First-principles data

ZnAgMg (P-6m2) by r²SCAN → minimum silver–zinc bond distance d_min 2.60 Å, first-neighbor distance r(Mg–Mg) 2.95 Å
AlGa2InS6 (C2/c) by r2SCAN shifted to the HSE06 gap → calculated blueshift of the absorption onset from the bandgap 0.20 eV, absorption threshold for vertical transitions at α = 10 μm⁻¹ 3.78 eV, α_dir(589 nm) 0.00 per μm, ideal PCE at 0.5 μm absorber thickness (direct transitions only) 12.6 %
Pt6Bi2P (C2/m) by r²SCAN → intraband plasma frequency 3.95 eV, RMS Fermi velocity 3.96 ×10⁵ m/s, bulk resistivity × electron mean free path 13.5 ×10⁻¹⁶ Ω m², lowest free-carrier plasma energy 3.30 eV, maximum Drude plasma frequency 4.46 eV, product of resistivity and electron mean free path along the most favourable axis 10.1 ×10⁻¹⁶ Ω m²
Ca6Ge2N (Fm-3m) by r²SCAN → volume scaling exponent of the magnetic moment 0.14, modulus of hydrostatic compression 41.6 GPa
Pd5HfSi (P4/mmm) by r²SCAN → maximum ρλ over the transport axes 36.9 ×10⁻¹⁶ Ω m²
HfGd2S5 (Pnma) by r²SCAN → volume per atom 21 Å³ per atom
C14H6CoKN2O8 (I4_1/a) by r2SCAN+rVV10 → shear modulus μ 8.2 GPa, Young's modulus of elasticity 21.9 GPa, Poisson's ratio σ 0.34, mass density 2.15 g/cm3, modulus of hydrostatic compression 23.1 GPa, universal anisotropy index A^U 0.82
PbBa2SbAs (P2_1/m) by r2SCAN+rVV10 → E above hull 70 meV atom⁻¹, atomisation energy per atom 3.65 eV/atom, mass density 5.79 g/cm3, ΔH_f (incl. SOC) -0.963 eV/atom
CaAgTl2Cl5 (Cmc2_1) by r2SCAN+rVV10 → effective mass of holes in the a direction 1.8 m_e, m*_h,∥c 2.7 m_e
RaHI (P4/nmm) by r2SCAN+rVV10 shifted to the HSE06 gap → refractive index for 589 nm light polarised normal to the c axis 2.09, refractive index along the c axis at 589 nm 2.08
CuPtPdMg3Y3 (P-6) by r²SCAN → ΔH_f -0.6 eV/atom
Na6H5F (C2/m) by r²SCAN → V_zz(F) 0.027 ×10²¹ V/m², quadrupole asymmetry parameter for fluorine 0.88